First-principles data

When L1₂-ordered Pt3Ag is calculated with LAK (remark: not checked against measurements), the product ρλ of resistivity and mean free path (constant mean free path) is 7.12 ×10⁻¹⁶ Ω m².
When interstitial H in amorphous InGaZnO4 (charge -1, with H bonded to Zn at 1.78 Å, Ga at 1.80 Å, In at 2.08 Å, and 2.41 Å from the nearest O) is calculated with DFT-r2SCAN (remark: a learned potential made the glass; this method's wavenumbers just missed their lab check), the highest harmonic wavenumber of H is 1511 cm-1 and the Bader charge of H is -0.52 e.
We ran DFT-r2SCAN on S diffusing interstitially in AlN (aluminum nitride) (path: the lowest for long-range travel within one plane, charge -2) (remark: depends on the cell's size; a rival form or path lies close; not checked against measurements) and found that its migration barrier at a hydrostatic volume change of -1.5% is 1.309 eV, its migration barrier at a hydrostatic volume change of +1.5% is 1.067 eV, its migration barrier at -2% biaxial strain in the (001) plane is 0.883 eV, its migration barrier at +2% biaxial strain in the (001) plane is 1.408 eV, its migration barrier at -1% strain under uniaxial stress along [100] in the most favourable orientation is 1.112 eV and its migration barrier at +1% strain under uniaxial stress along [100] in the most favourable orientation is 1.222 eV.
When the H-N interstitial pair in Al (aluminum) (Fm-3m) (supercell: 108 sites, separation: 2.30 Å, shared host neighbors: 2, Al neighbors: 4 for H, 4 for N) is calculated with PBEsol on rescaled r2SCAN geometries (remark: not checked against measurements; takes r2SCAN's k-mesh correction, which is too large for this functional), the binding energy (positive if they attract) is 0.115 eV.
When Cl on O's site in amorphous In-Ga-Zn oxide (In:Ga:Zn = 5:1:3) (at an O site originally bonded to Ga at 1.88 Å, In at 2.16 Å, In at 2.18 Å, In at 2.23 Å) is calculated with DD-PBE0 (remark: a learned potential made the glass; not checked against measurements; one site in one model), the reaction energy of filling the O vacancy (negative if favourable) (from ½Cl2, charge 0 when empty and +1 when filled, Fermi level at the conduction band minimum) is -0.40 eV and the reaction energy of filling the O vacancy (negative if favourable) (from ½Cl2, charge +2 when empty and +1 when filled, Fermi level at the conduction band minimum) is -0.20 eV.
We ran HSE06 + transition-state theory with r2SCAN prefactors on interstitial H2 in amorphous In-Zn-O (In:Zn = 1:5) (mean of void-adjacent sites) (remark: a learned potential made the glass; not checked against measurements) and found that its log10 of the lowest-barrier hop's rate per second (charge 0, H2 moves to another place, at 100 °C) is 2.7, its log10 of the lowest-barrier hop's rate per second (charge 0, H2 moves to another place, at 250 °C) is 5.4 and its log10 of the lowest-barrier hop's rate per second (charge 0, H2 moves to another place, at 400 °C) is 6.9.
We ran HSE06 on r2SCAN+rVV10 geometries on polar orthorhombic (Pca21) ZrO2 with Sc on 6.25% of the cation sites and compensating vacancies on 1.56% of the O sites ((001) film at +2% biaxial strain, one quasi-random Zr30Sc2O63 cell, uniform polarization reversal through the tetragonal structure) (remark: the tetragonal structure is no minimum here, so the path may pass by others) and found that its computed band gap (at the transition state) is 5.31 eV.
When the gas-phase dissociation GeMe3(OCH2CF3) → GeMe2(OCH2CF3) + CH3 is calculated with PBE0-D3(BJ)//ωB97X-D3(BJ) (remark: not checked against measurements), the bond dissociation energy at 0 K is 3.33 eV.
We ran PBE0-D3(BJ)//ωB97X-D3(BJ) on the vapor-phase abstraction reaction of SnCl2 with hydrogen atoms producing SnCl and HCl (remark: the same calculation in ωB97M-V missed its lab check on activation energies) and found that its activation enthalpy at 298 K (from separated reactants, doublet path) is -20.7 kJ/mol.
We ran r2SCAN-D4//ωB97X-D3(BJ) on the gas-phase dissociative ionization e⁻ + HfCpCl2 → HfCpCl + Cl⁺ + 2 e⁻ (remark: not checked against measurements; a ground state's spin is unsure) and found that its thermochemical threshold energy at 0 K is 18.40 eV.
When gaseous Lu(OH)2⁺ (singlet, cation of: dihydroxolutetium) is calculated with ωB97X-D3(BJ), the Hirshfeld charge on the Lu atom is 1.40 e and the Hirshfeld charge on each hydroxo ligand is -0.20 e.
When As on N's site in β-Si3N4 (P63/m) (charge -1, spin 1/2, on the N site with 3 Si at a mean 1.74 Å, about C1 symmetry, nucleus: Si with 4 N at 1.73 to 1.76 Å, 3.17 Å from the atom with the most spin) is calculated with PBEsol on HSE06 geometries (remark: this charge is never the stable one), the net spin on the atom (in its Voronoi cell) is 0.024 electrons.